First-principles data

[r²SCAN] amorphous In-Ga oxide (In:Ga = 1:5), O atom (bonded to 3 Ga; 2.86 Å from the defect) at an O vacancy (charge +2; the missing O was bonded to 3 Ga; nearest metals Ga at 1.8 Å, Ga at 1.9 Å, Ga at 3.3 Å, Ga at 3.5 Å and Ga at 3.6 Å) (remark: such values missed their lab check; a learned potential made the glass; includes a lasting rearrangement of the glass): electric quadrupole coupling constant C_Q of the O-17 nucleus = 5.86 MHz, asymmetry parameter of the nuclear quadrupole interaction = 0.66